First-principles data

PET-MAD-S 1.6 (machine-learned potential) predicts that CoNiSi4 in C2/m (+3% uniaxial strain along [001], other dimensions held) has an E_strained − E_unstrained of 9.315 meV per atom and a longitudinal stress in uniaxial tension (+) or compression (−) of 7.711 GPa.

GGA-PBEsol gives LiPbAs in P4₂/mmc, #131 an electronic density of states near the Fermi level (within about 0.2 eV) of 0.225 states/eV per atom.

GGA-PBE gives a two-dimensional crystal of SnP₂S₆ (in-plane strain: +1%, biaxial) an E_vac − E_VBM of 6.4 eV.

GGA-PBEsol gives YInAlSb₃ in I4mm, #107 a volume per atom of 27 Å3/atom.